Computed values

r2SCAN+rVV10 gives Si2Te (Cmcm) (at 4 GPa) a longest Te bond length in the first coordination shell of 2.505 Å and a relative volume variation of -7.889 %.
r2SCAN predicts that ordered Sr0.5Ca0.5Ag (Fm-3m, #225) has a computed E_gap of 0.0 eV.